| Formula | Space group | System | Theory | Result |
|---|---|---|---|---|
| Na5Si(PO4)3 | R32 | - | PBEsol | static dielectric constant 11 |
| PtPd2Mg2Na | P4/mmm | compare: mixture | RPBE | volume in RPBE 17.73 Å³ per atom; formation energy in RPBE -0.553 eV per atom |